Relaxed structures from a DFT study of these cases:
- tricarbonyl(trimethylenemethane)ruthenium adsorbed on a full inhibitor layer of (dimethylamino)dimethyl(octyl)silane (bound by SiMe2(nOct)(NMe2) → SiC12H28N* + ½ H2; 1.9 per nm²) on bare Ru(0001)
- the reaction Ru(tmm)(CO)3 → Ru(tmm)(CO)2* + CO* (Ru(tmm)(CO)3 = tricarbonyl(trimethylenemethane)ruthenium) at a full inhibitor layer of (dimethylamino)dimethyl(octyl)silane (bound by SiMe2(nOct)(NMe2) → SiC12H28N* + ½ H2; 1.9 per nm²) on bare Ru(0001)
- the reaction Ru(tmm)(CO)3 → Ru(tmm)(CO)3* (between the inhibitors; Ru(tmm)(CO)3 = tricarbonyl(trimethylenemethane)ruthenium) at a full inhibitor layer of (dimethylamino)dimethyl(octyl)silane (bound by SiMe2(nOct)(NMe2) → SiC12H28N* + ½ H2; 1.9 per nm²) on bare Ru(0001)
- the reaction Ru(tmm)(CO)3 → C7H5O3Ru* + H* (by C-H scission; Ru(tmm)(CO)3 = tricarbonyl(trimethylenemethane)ruthenium) at a full inhibitor layer of (dimethylamino)dimethyl(octyl)silane (bound by SiMe2(nOct)(NMe2) → SiC12H28N* + ½ H2; 1.9 per nm²) on bare Ru(0001)
- tricarbonyl(trimethylenemethane)ruthenium adsorbed on a full inhibitor layer of (dimethylamino)dimethyl(octyl)silane (bound by SiMe2(nOct)(NMe2) → SiC12H28N* + ½ H2; 1.9 per nm²), less one molecule per cell, on bare Ru(0001)
- the reaction Ru(tmm)(CO)3 → C7H5O3Ru* + H* (by C-H scission; Ru(tmm)(CO)3 = tricarbonyl(trimethylenemethane)ruthenium) at a full inhibitor layer of (dimethylamino)dimethyl(octyl)silane (bound by SiMe2(nOct)(NMe2) → SiC12H28N* + ½ H2; 1.9 per nm²), less one molecule per cell, on bare Ru(0001)
- the reaction Ru(tmm)(CO)3 → Ru(tmm)(CO)2* + CO* (Ru(tmm)(CO)3 = tricarbonyl(trimethylenemethane)ruthenium) at a full inhibitor layer of (dimethylamino)dimethyl(octyl)silane (bound by SiMe2(nOct)(NMe2) → SiC12H28N* + ½ H2; 1.9 per nm²), less one molecule per cell, on bare Ru(0001)
- the reaction Ru(tmm)(CO)3 → Ru(tmm)(CO)3* (between the inhibitors; Ru(tmm)(CO)3 = tricarbonyl(trimethylenemethane)ruthenium) at a full inhibitor layer of (dimethylamino)dimethyl(octyl)silane (bound by SiMe2(nOct)(NMe2) → SiC12H28N* + ½ H2; 1.9 per nm²), less one molecule per cell, on bare Ru(0001)

They can include metastable forms and reference structures, such as a clean host or a free molecule. Learned potentials proposed many of the starting structures, and made any amorphous part.

A slab (C43H90N3O3Ru101Si3), relaxed in r2SCAN+rVV10 with the first 50 atoms held:
243
Lattice="13.485 0 0 -6.7425 11.6784 0 0 0 30" pbc="T T F"
Ru 0 1.557 6
Ru 2.697 1.557 6
Ru 5.394 1.557 6
Ru 8.091 1.557 6
Ru 10.788 1.557 6
Ru -1.349 3.893 6
Ru 1.348 3.893 6
Ru 4.045 3.893 6
Ru 6.742 3.893 6
Ru 9.439 3.893 6
Ru -2.697 6.229 6
Ru 0 6.229 6
Ru 2.697 6.229 6
Ru 5.394 6.229 6
Ru 8.091 6.229 6
Ru -4.046 8.564 6
Ru -1.349 8.564 6
Ru 1.348 8.564 6
Ru 4.045 8.564 6
Ru 6.742 8.564 6
Ru -5.394 10.9 6
Ru -2.697 10.9 6
Ru 0 10.9 6
Ru 2.697 10.9 6
Ru 5.394 10.9 6
Ru 1.348 0.779 8.126
Ru 4.045 0.779 8.126
Ru 6.742 0.779 8.126
Ru 9.439 0.779 8.126
Ru 12.136 0.779 8.126
Ru 0 3.114 8.126
Ru 2.697 3.114 8.126
Ru 5.394 3.114 8.126
Ru 8.091 3.114 8.126
Ru 10.788 3.114 8.126
Ru -1.349 5.45 8.126
Ru 1.348 5.45 8.126
Ru 4.045 5.45 8.126
Ru 6.742 5.45 8.126
Ru 9.439 5.45 8.126
Ru -2.697 7.786 8.126
Ru 0 7.786 8.126
Ru 2.697 7.786 8.126
Ru 5.394 7.786 8.126
Ru 8.091 7.786 8.126
Ru -4.046 10.121 8.126
Ru -1.349 10.121 8.126
Ru 1.348 10.121 8.126
Ru 4.045 10.121 8.126
Ru 6.742 10.121 8.126
Ru 2.7 1.56 10.231
Ru 5.373 1.553 10.246
Ru 1.34 3.897 10.238
Ru 6.75 3.906 10.238
Ru 9.43 3.886 10.227
Ru -0.004 6.206 10.245
Ru 2.7 6.233 10.232
Ru 8.104 6.23 10.245
Ru 1.358 8.566 10.226
Ru 4.068 8.567 10.214
Ru 6.748 8.557 10.245
Ru -0.021 10.892 10.249
Ru 2.697 10.894 10.242
Ru 5.401 10.897 10.245
Ru 8.09 1.541 10.251
Ru -0.019 1.573 10.261
Ru 10.79 1.58 10.266
Ru -1.345 3.901 10.255
Ru 4.022 3.905 10.254
Ru -2.692 6.221 10.267
Ru 5.392 6.239 10.261
Ru -4.047 8.555 10.263
Ru -1.365 8.575 10.266
Ru -5.39 10.895 10.261
Ru -2.692 10.9 10.267
Ru 9.449 0.729 12.315
Ru 12.145 0.726 12.298
Ru 1.385 0.777 12.254
Ru 4.075 0.799 12.327
Ru 6.707 0.792 12.274
Ru 2.703 3.143 12.271
Ru 5.354 3.145 12.286
Ru 8.071 3.089 12.322
Ru -1.362 5.434 12.311
Ru 4.034 5.453 12.286
Ru 6.764 5.492 12.34
Ru -2.693 7.792 12.291
Ru 0.019 7.776 12.274
Ru 2.645 7.766 12.295
Ru 8.086 7.811 12.294
Ru -4.041 10.122 12.313
Ru 1.342 10.144 12.262
Ru 4.01 10.089 12.253
Ru 6.707 10.155 12.312
Ru 0.025 3.084 12.381
Ru 10.734 3.159 12.422
Ru 5.411 7.8 12.394
Ru -1.328 10.1 12.394
Ru 1.356 5.453 12.519
Ru 9.486 5.533 12.504
C 6.852 4.069 13.807
C 1.465 7.071 13.808
C 9.741 2.3 13.946
H 0.389 7.51 14.026
C 6.046 10.927 14.223
H 12.018 0.07 14.269
C 4.728 1.047 14.35
H 1.478 1.12 14.376
H 5.823 1.234 14.422
O 9.826 1.152 14.441
O 5.767 3.716 14.36
C 9.598 5.924 14.407
H -3.828 9.61 14.357
H 2.467 2.608 14.503
H 7.717 8.453 14.522
H 2.941 9.345 14.469
H 1.041 9.864 14.536
N 0.38 2.943 14.582
Ru 8.761 3.976 14.678
Si 0.789 4.739 14.694
H 7.332 6.714 14.741
N 5.657 7.98 14.704
H 6.916 11.326 14.749
H 4.312 1.962 14.775
H -1.676 5.111 14.837
H 1.851 7.151 14.828
N -1.034 10.088 14.757
H 0.53 11.551 14.773
C 1.543 2.122 14.851
H 5.153 5.956 15.025
C 7.067 7.726 15.037
H -2.013 8.205 14.97
H -1.647 2.953 15.127
H 3.796 7.083 15.117
C 0.335 10.519 15.068
O -3.626 6.752 15.226
C -3.856 10.291 15.241
H -4.729 10.931 15.157
Si 5.253 9.638 15.306
H -0.82 1.423 15.423
C -0.805 5.382 15.44
C 4.842 6.945 15.372
C 3.409 9.742 15.378
Si -2.261 11.238 15.375
C -0.718 2.505 15.455
H -0.311 8.249 15.469
C -1.246 8.802 15.455
H 3.093 10.778 15.503
H -0.82 6.457 15.559
H 3.059 4.791 15.847
H 1.658 1.936 15.927
H 6.812 2.468 16.027
C 7.886 2.524 16.14
H 7.257 7.826 16.115
H -4.007 9.611 16.083
H 0.557 10.415 16.14
H 8.438 1.593 16.169
C 2.014 4.827 16.178
H 3.039 9.153 16.225
H -0.962 4.944 16.43
H 6.673 4.866 16.382
H -0.513 2.791 16.493
C 7.753 4.894 16.458
H 4.962 6.985 16.466
H -1.534 8.955 16.504
C 9.869 3.793 16.634
H 10.456 2.885 16.702
C 8.454 3.686 16.728
H 1.856 3.897 16.744
H 8.213 5.832 16.743
H 2.072 6.94 16.698
H 10.35 4.72 16.924
H -5.858 10.875 16.883
H 3.069 1.2 17.036
C 5.719 9.87 17.127
C 1.799 5.986 17.162
C -1.92 11.579 17.202
H 5.848 0.278 17.308
H 5.197 2.563 17.412
H 0.736 6.073 17.411
H 4.999 10.659 17.394
C 7.103 10.278 17.635
H 5.367 8.994 17.687
C 3.835 0.946 17.777
H 7.716 9.385 17.791
H -1.957 10.652 17.782
H 2.35 10.898 17.793
H 0.601 1.291 17.906
H 12.401 0.857 18.085
C 4.531 2.231 18.218
H 3.659 5.845 18.242
H 1.968 8.606 18.234
H 3.794 3.031 18.346
C 2.585 5.833 18.462
H 6.424 7.058 18.504
H 3.286 0.522 18.625
H 9.219 0.774 18.61
C -0.122 0.867 18.615
H -0.058 3.584 18.601
H 5.604 4.694 18.577
H 3.631 8.37 18.746
C 2.157 11.414 18.735
H -1.711 3.078 18.891
H 2.374 4.843 18.884
C 7.049 11.115 18.918
H 1.074 11.422 18.894
H 7.224 2.909 19.006
C 2.589 8.325 19.091
H -0.963 5.924 19.163
H 7.945 5.285 19.35
C -0.731 3.187 19.374
H -5.449 11.129 19.395
H 5.777 1.049 19.519
C 5.323 2.046 19.514
C 2.268 6.895 19.515
C 5.955 4.525 19.601
C 6.622 6.967 19.577
H 6.362 10.652 19.638
C 6.423 3.082 19.734
H -2.529 5.316 19.694
H 3.953 10.715 19.691
C -0.24 1.808 19.806
H 1.208 6.829 19.79
H 7.391 7.697 19.835
C 7.044 5.543 19.916
C 2.878 10.748 19.901
C -1.501 5.502 20.017
H 5.704 7.246 20.104
C 2.391 9.334 20.219
H 0.732 1.897 20.307
H 5.086 4.701 20.251
H 4.621 2.063 20.357
H 2.833 6.665 20.426
H 12.552 1.389 20.545
C -0.843 4.213 20.493
H 1.328 9.367 20.489
H 6.871 2.932 20.724
H -1.528 6.261 20.802
H 2.762 11.368 20.796
H 0.155 4.426 20.893
H 7.316 5.474 20.976
H 2.919 8.972 21.108
H -1.422 3.789 21.321

A slab (C36H84N3Ru100Si3), relaxed in r2SCAN+rVV10 with the first 50 atoms held:
226
Lattice="13.485 0 0 -6.7425 11.6784 0 0 0 30" pbc="T T F"
Ru 0 1.557 6
Ru 2.697 1.557 6
Ru 5.394 1.557 6
Ru 8.091 1.557 6
Ru 10.788 1.557 6
Ru -1.349 3.893 6
Ru 1.348 3.893 6
Ru 4.045 3.893 6
Ru 6.742 3.893 6
Ru 9.439 3.893 6
Ru -2.697 6.229 6
Ru 0 6.229 6
Ru 2.697 6.229 6
Ru 5.394 6.229 6
Ru 8.091 6.229 6
Ru -4.046 8.564 6
Ru -1.349 8.564 6
Ru 1.348 8.564 6
Ru 4.045 8.564 6
Ru 6.742 8.564 6
Ru -5.394 10.9 6
Ru -2.697 10.9 6
Ru 0 10.9 6
Ru 2.697 10.9 6
Ru 5.394 10.9 6
Ru 1.348 0.779 8.126
Ru 4.045 0.779 8.126
Ru 6.742 0.779 8.126
Ru 9.439 0.779 8.126
Ru 12.136 0.779 8.126
Ru 0 3.114 8.126
Ru 2.697 3.114 8.126
Ru 5.394 3.114 8.126
Ru 8.091 3.114 8.126
Ru 10.788 3.114 8.126
Ru -1.349 5.45 8.126
Ru 1.348 5.45 8.126
Ru 4.045 5.45 8.126
Ru 6.742 5.45 8.126
Ru 9.439 5.45 8.126
Ru -2.697 7.786 8.126
Ru 0 7.786 8.126
Ru 2.697 7.786 8.126
Ru 5.394 7.786 8.126
Ru 8.091 7.786 8.126
Ru -4.046 10.121 8.126
Ru -1.349 10.121 8.126
Ru 1.348 10.121 8.126
Ru 4.045 10.121 8.126
Ru 6.742 10.121 8.126
Ru 2.703 1.566 10.25
Ru 5.386 1.552 10.213
Ru 8.097 1.558 10.245
Ru 1.341 3.895 10.243
Ru -0.002 6.212 10.24
Ru 2.701 6.226 10.231
Ru 8.088 6.223 10.248
Ru 6.743 8.549 10.241
Ru 1.36 8.562 10.228
Ru 4.067 8.562 10.219
Ru 2.697 10.9 10.244
Ru 5.403 10.891 10.243
Ru -0.015 1.567 10.26
Ru 10.79 1.555 10.255
Ru -1.339 3.901 10.26
Ru 4.032 3.9 10.275
Ru 6.738 3.89 10.261
Ru 9.437 3.889 10.256
Ru -2.698 6.233 10.258
Ru 5.388 6.238 10.261
Ru -4.047 8.562 10.262
Ru -1.365 8.575 10.26
Ru -5.391 10.894 10.251
Ru -2.696 10.899 10.259
Ru -0.011 10.898 10.256
Ru 12.107 0.71 12.314
Ru 1.388 0.773 12.264
Ru 4.047 0.782 12.345
Ru 6.753 0.799 12.3
Ru 9.432 0.774 12.289
Ru 2.703 3.146 12.297
Ru 5.368 3.113 12.333
Ru 8.125 3.133 12.303
Ru 10.753 3.117 12.295
Ru -1.4 5.448 12.31
Ru 4.081 5.424 12.31
Ru 6.743 5.412 12.285
Ru 9.443 5.437 12.302
Ru -2.723 7.773 12.298
Ru 0.013 7.779 12.283
Ru 2.642 7.761 12.307
Ru 8.12 7.782 12.294
Ru -4.049 10.124 12.291
Ru 3.995 10.112 12.269
Ru 6.739 10.127 12.308
Ru 1.368 10.157 12.276
Ru -0.011 3.093 12.386
Ru 5.406 7.773 12.398
Ru -1.358 10.113 12.396
Ru 1.328 5.448 12.537
C 1.454 7.074 13.817
C 5.286 1.344 14.011
H 0.375 7.523 14.044
H 6.418 1.106 14.152
C 6.117 10.786 14.232
H 5.4 11.649 14.315
H 5.221 2.374 14.438
H 0.92 1.119 14.591
N 0.06 3.043 14.602
H 7.295 6.406 14.623
H 7.807 8.122 14.608
H 2.083 2.445 14.749
Si 0.637 4.79 14.704
N 5.701 7.801 14.706
H 2.967 9.405 14.669
H 7.03 11.114 14.734
H 1.843 7.15 14.837
H 0.677 9.283 14.837
N -1.226 10.203 14.751
H 11.479 3.37 14.918
H -1.735 5.747 14.88
H -1.444 8.123 14.919
H -4.382 10.928 14.921
H 0.726 11.044 14.89
C 1.083 2.106 15.04
H 5.059 5.813 14.98
C 7.085 7.402 15.032
H -2.959 9.003 14.979
H 11.995 1.693 15.092
H 3.78 7.028 15.124
C 0.174 10.166 15.232
Si 4.725 0.065 15.271
C -1.203 2.728 15.284
C -1.919 9.022 15.304
Si 5.371 9.484 15.319
C 4.819 6.814 15.358
C -0.85 5.638 15.522
C 3.535 9.682 15.565
H 2.949 4.804 15.711
C -3.775 11.326 15.739
H 3.311 10.732 15.778
H -0.559 6.635 15.852
H 1.056 1.985 16.133
C 1.938 4.791 16.136
H 7.246 7.361 16.119
H 2.476 0.525 16.154
H 0.215 10.124 16.33
H 4.091 2.364 16.439
H -1.096 2.863 16.37
H -1.156 5.085 16.415
H 4.965 6.818 16.449
H -1.873 9.006 16.405
H 3.178 9.075 16.403
H -3.73 10.583 16.541
H 1.859 3.834 16.666
H 1.885 6.883 16.725
H 13.321 0.102 16.77
H 6.52 0.896 16.759
H 6.39 3.28 16.797
C 5.45 0.696 16.892
H 7.245 9.395 16.958
C 6.187 9.678 17.014
C 1.782 5.895 17.186
C 4.723 2.012 17.266
C 6.108 11.126 17.513
C 5.681 3.142 17.627
H 0.765 5.87 17.59
H 5.063 11.448 17.575
H 5.12 4.078 17.713
H 5.724 9.001 17.744
H -1.368 11.636 17.698
H 3.774 6.001 18.013
H 4.032 1.833 18.098
H 2.873 10.808 18.171
H 8.307 3.786 18.32
H 0.978 1.555 18.359
H 11.944 1.897 18.363
H 6.666 5.659 18.42
C 2.754 5.797 18.36
H 1.464 8.303 18.352
H 0.022 3.837 18.566
H -2.422 4.302 18.62
H 3.183 8.534 18.617
H 2.762 4.764 18.732
H 9.058 6.167 18.824
H -5.726 10.821 18.848
H 9.097 0.642 18.912
H 6.854 1.856 18.887
C 6.453 2.876 18.914
H -0.893 6.271 18.937
C 6.804 11.357 18.855
H 7.44 8.083 18.997
C 2.257 8.204 19.104
C 2.638 11.286 19.124
C 0.329 1.154 19.151
C 7.599 3.851 19.157
H 0.641 10.491 19.226
C -0.917 2.027 19.254
C 7.165 5.302 19.33
C -0.589 3.507 19.418
C -1.82 4.398 19.532
C 2.401 6.74 19.511
C 8.337 6.22 19.648
H 6.211 10.91 19.663
H 3.557 11.31 19.716
H 5.756 2.907 19.761
C -1.472 5.862 19.769
H -2.366 6.477 19.882
C 7.929 7.667 19.88
C 1.534 10.54 19.862
H 1.459 6.409 19.964
H 0.904 1.244 20.08
H 11.956 1.691 20.1
H 8.154 3.543 20.05
H 6.418 5.366 20.132
H -4.694 8.299 20.108
H 0.041 3.644 20.307
H 11.031 4.033 20.348
H 3.164 6.658 20.295
C 1.924 9.122 20.276
H 8.86 5.835 20.531
H -0.872 5.977 20.676
H 7.227 7.751 20.713
H 1.098 8.677 20.844
H 1.243 11.108 20.752
H 2.78 9.163 20.962

A slab (C43H90N3O3Ru101Si3), relaxed in r2SCAN+rVV10 with the first 50 atoms held:
243
Lattice="13.485 0 0 -6.7425 11.6784 0 0 0 30" pbc="T T F"
Ru 0 1.557 6
Ru 2.697 1.557 6
Ru 5.394 1.557 6
Ru 8.091 1.557 6
Ru 10.788 1.557 6
Ru -1.349 3.893 6
Ru 1.348 3.893 6
Ru 4.045 3.893 6
Ru 6.742 3.893 6
Ru 9.439 3.893 6
Ru -2.697 6.229 6
Ru 0 6.229 6
Ru 2.697 6.229 6
Ru 5.394 6.229 6
Ru 8.091 6.229 6
Ru -4.046 8.564 6
Ru -1.349 8.564 6
Ru 1.348 8.564 6
Ru 4.045 8.564 6
Ru 6.742 8.564 6
Ru -5.394 10.9 6
Ru -2.697 10.9 6
Ru 0 10.9 6
Ru 2.697 10.9 6
Ru 5.394 10.9 6
Ru 1.348 0.779 8.126
Ru 4.045 0.779 8.126
Ru 6.742 0.779 8.126
Ru 9.439 0.779 8.126
Ru 12.136 0.779 8.126
Ru 0 3.114 8.126
Ru 2.697 3.114 8.126
Ru 5.394 3.114 8.126
Ru 8.091 3.114 8.126
Ru 10.788 3.114 8.126
Ru -1.349 5.45 8.126
Ru 1.348 5.45 8.126
Ru 4.045 5.45 8.126
Ru 6.742 5.45 8.126
Ru 9.439 5.45 8.126
Ru -2.697 7.786 8.126
Ru 0 7.786 8.126
Ru 2.697 7.786 8.126
Ru 5.394 7.786 8.126
Ru 8.091 7.786 8.126
Ru -4.046 10.121 8.126
Ru -1.349 10.121 8.126
Ru 1.348 10.121 8.126
Ru 4.045 10.121 8.126
Ru 6.742 10.121 8.126
Ru 2.696 1.556 10.228
Ru 5.373 1.552 10.236
Ru 8.098 1.553 10.241
Ru 1.334 3.901 10.247
Ru 6.747 3.914 10.227
Ru 9.44 3.874 10.227
Ru -0.001 6.204 10.238
Ru 2.702 6.232 10.232
Ru 8.106 6.231 10.238
Ru 1.355 8.564 10.216
Ru 4.065 8.568 10.219
Ru 6.751 8.554 10.237
Ru -0.017 10.896 10.247
Ru -0.018 1.571 10.267
Ru 10.79 1.572 10.273
Ru -1.349 3.88 10.288
Ru 4.028 3.907 10.254
Ru -2.684 6.224 10.254
Ru 5.396 6.24 10.267
Ru -4.04 8.556 10.26
Ru -1.364 8.575 10.264
Ru -5.391 10.894 10.25
Ru -2.687 10.898 10.266
Ru 2.709 10.905 10.251
Ru 5.393 10.897 10.261
Ru 9.369 0.747 12.336
Ru 1.393 0.759 12.251
Ru 4.079 0.773 12.319
Ru 6.72 0.807 12.288
Ru 2.705 3.125 12.271
Ru 5.363 3.139 12.279
Ru 8.069 3.101 12.299
Ru -1.364 5.42 12.308
Ru 4.035 5.46 12.285
Ru 6.754 5.486 12.349
Ru -2.693 7.786 12.289
Ru 0.011 7.768 12.264
Ru 2.637 7.769 12.284
Ru 8.091 7.813 12.293
Ru -4.034 10.124 12.299
Ru 3.993 10.086 12.291
Ru 1.342 10.162 12.262
Ru 6.735 10.152 12.293
Ru 12.155 0.729 12.402
Ru 0.063 3.097 12.417
Ru 9.496 5.507 12.429
Ru 5.414 7.804 12.378
Ru -1.324 10.082 12.394
Ru 10.744 3.138 12.456
Ru 1.357 5.473 12.514
C 10.719 1.549 13.708
C 6.709 4.089 13.826
C 1.44 7.092 13.801
H 0.361 7.517 14.024
H 3.088 9.618 14.151
C 6.363 10.915 14.249
C 4.939 0.966 14.262
H 6.062 1.088 14.3
H 2.781 2.996 14.308
H 12.486 0.157 14.381
O 5.637 3.739 14.389
C 9.502 5.953 14.403
H 7.775 8.374 14.43
H 1.994 1.368 14.473
H -4.008 9.858 14.511
N 0.664 3.028 14.633
Ru 8.621 4.164 14.578
H 1.092 9.627 14.573
H 4.609 1.913 14.689
Si 0.815 4.851 14.722
N 5.697 8.012 14.675
H -6.164 11.154 14.711
C 1.969 2.415 14.812
H -1.668 4.787 14.84
H 7.306 6.671 14.796
H 1.856 7.216 14.803
N -0.962 9.988 14.79
H 0.691 11.344 14.801
O 10.614 1.297 14.894
H 5.117 6.017 15.028
C 7.097 7.715 15.006
H -2.101 8.213 15.037
O -3.668 6.839 15.14
H 3.807 7.196 15.123
C 3.553 9.92 15.118
C 0.433 10.329 15.103
Si 5.381 9.699 15.241
H 3.262 10.946 15.333
H -1.254 2.729 15.444
C -0.874 5.297 15.398
H -1.107 6.353 15.375
C 4.85 7.02 15.367
C -3.765 10.429 15.426
Si -2.091 11.23 15.384
H -0.391 8.092 15.502
C -1.268 8.732 15.501
H -0.155 1.366 15.644
C -0.229 2.453 15.644
H -4.534 11.185 15.569
H 8.618 1.623 15.839
H 3.08 9.249 15.845
H 6.898 2.33 15.862
H 2.272 2.427 15.869
C 7.968 2.483 15.93
H 3.03 5.041 15.974
H 7.32 7.9 16.067
C 1.969 5.091 16.244
H -3.842 9.714 16.25
H 0.642 10.22 16.177
H 10.513 3.058 16.361
C 9.839 3.901 16.435
H 6.564 4.715 16.429
H -0.96 4.966 16.439
C 7.643 4.814 16.462
H 4.985 7.065 16.459
H 0.058 2.805 16.643
C 8.447 3.645 16.594
H -1.513 8.916 16.557
H 2.059 7.226 16.662
H 10.238 4.843 16.79
H 8.041 5.753 16.831
H 1.786 4.201 16.866
H -5.848 10.78 17.037
H 3.207 1.137 17.069
C 1.697 6.308 17.139
C 5.668 9.877 17.101
H 6.054 0.476 17.192
C -1.67 11.667 17.171
H 0.616 6.448 17.264
H 4.978 10.707 17.313
H 5.238 2.663 17.419
H 5.215 9.022 17.615
H 2.62 11.203 17.57
C 7.026 10.2 17.732
C 4.013 0.939 17.784
H -1.564 10.76 17.775
H 7.578 9.275 17.919
H 12.468 0.825 17.997
H 2.114 8.972 18.044
H 0.677 1.224 18.168
C 4.616 2.268 18.233
H 9.607 1.109 18.293
C 9.115 0.143 18.435
H 8.036 0.322 18.416
H 3.825 3.009 18.395
H 3.421 6.15 18.428
C 2.329 6.204 18.526
H 3.522 0.456 18.637
C -0.179 0.793 18.705
H 11.738 3.012 18.705
H 5.491 4.821 18.665
H 6.146 7.246 18.687
H -0.075 3.519 18.833
H 7.256 3.146 18.959
H 2.019 5.253 18.978
C 2.484 8.716 19.043
H 3.577 8.661 18.961
C 6.898 11.018 19.023
H -0.967 5.841 19.306
C -0.908 3.093 19.409
H -2.642 5.293 19.352
H 7.813 5.545 19.395
H 5.984 1.157 19.47
C 5.453 2.115 19.504
C 1.951 7.35 19.463
H 0.858 7.398 19.55
H -5.649 10.978 19.589
C 6.474 3.227 19.724
C 5.89 4.633 19.669
C 6.383 7.115 19.747
H 6.127 10.576 19.665
H 3.881 11.014 19.739
C 2.795 11.165 19.743
C -0.526 1.693 19.882
C -1.737 5.411 19.954
C 6.914 5.712 20
H 7.107 7.885 20.023
C 2.115 9.826 20.024
H 1.026 9.962 20.026
H 5.465 7.301 20.313
H 12.124 1.26 20.446
H 4.774 2.055 20.364
H 5.035 4.713 20.355
C -1.284 4.069 20.515
H 2.325 7.127 20.469
H 9.328 0.173 20.57
H 0.321 1.75 20.577
H 6.972 3.078 20.689
H -1.95 6.134 20.743
H 7.225 5.61 21.046
H 2.383 9.498 21.035
H -2.083 3.636 21.127
H -0.427 4.211 21.183
